Calculated properties

crystal  case  functional  remark  indium-115 quadrupolar coupling C_Q [MHz]
amorphous InGaZnO₄ cooled from the melt at 3 K/ps  In atom (bonded to 5 O; 3.28 Å from the defect) at an O vacancy (charge +2; the missing O was bonded to 1 Ga and 2 Zn; nearest metals Ga at 2.0 Å, Zn at 2.1 Å, Zn at 2.7 Å, Ga at 3.1 Å and Ga at 3.1 Å)  HSE06 on r²SCAN geometries  such values missed their lab check, which had only other elements; a learned potential made the glass; the structure isn't a minimum in HSE06; includes a lasting rearrangement of the glass  435